- Rb-Au-Sn compound Rb<sub>4</sub>Au<sub>7</sub>Sn<sub>2</sub> (R-3m), at the r2SCAN equilibrium geometry: PBEsol + Boltzmann transport with a constant mean free path (remark: the same calculation in r2SCAN missed its lab check) initial slope dρ_H/dB of the ordinary Hall resistivity for B ∥ a at 295 K (negative if electron-like) -5.32 ×10⁻¹⁰ m³/C, low-field ordinary Hall coefficient R<sub>H</sub> at 295 K for B ∥ c -27.3 ×10⁻¹⁰ m³/C, 295 K ordinary Hall coeff. (low field, avg. over directions, − for electrons, + for holes) -12.6 ×10⁻¹⁰ m³/C